At the CHGNet 0.3.0 (machine-learned potential) level, AlBi4InSe8 (#10) (ε_[100] = +1%, uniaxial) shows a strain energy Es of 0.178 meV/atom and a longitudinal stress in uniaxial tension (+) or compression (−) of 0.199 GPa.
According to PBEsol, NiO4V (#12) (ε_[010] = +1.5%, uniaxial) (remark: doubtful) has a strain energy Es of 1.695 meV/atom and a longitudinal stress in uniaxial tension (+) or compression (−) of 3.118 GPa.